Computed values

According to PET-OMat-S (machine-learned potential), MgTl2SiTe3Se [Cm] has a formation energy from the elements of -0.47 eV/atom.

At the LAK level, Ni12Sn3Sb [P4/mmm] (remark: doubtful: it includes the strain energy of another functional's geometry) shows a formation energy from the elements of 0.00 eV/atom.

According to SOGGA11, Zr5Se3S [Cm] (remark: doubtful: it includes the strain energy of another functional's geometry) has a formation energy from the elements of -1.31 eV/atom.

At the r²SCAN+D3(BJ)-ATM level, a two-dimensional (2D) nanosheet of InSbS3 [C2/m] (1 ML) shows a formation energy from the elements of -0.49 eV/atom.